[transition-state theory on rev-vdW-DF2//r2SCAN+rVV10 (no better than guessing on published processes)] pristine Ru(0001) compared with an amorphous Si3N4 surface carrying 4.3 NH2 and 4.3 NH groups per nm², initial uptake of bis(ethylcyclopentadienyl)ruthenium after the inhibitor 3-hexyne (100 Pa; a layer with a one-molecule gap in each cell wherever it stays), precursor partial pressure 10 Pa (remark: this method missed its lab check on sticking probabilities; first steps on ideal surfaces, not a film's selectivity; one patch of a glass that a learned potential made; the slab has a lower form; this approach missed its lab check on selectivity; uptake on Ru(0001) is rough; uptake on Si3N4 is rough): log10 uptake rate on Ru(0001) minus log10 uptake rate on Si3N4 at 150 °C = 17.1, log10 uptake rate on Ru(0001) minus log10 uptake rate on Si3N4 at 250 °C = 13.8, log10 uptake rate on Ru(0001) minus log10 uptake rate on Si3N4 at 350 °C = 11.6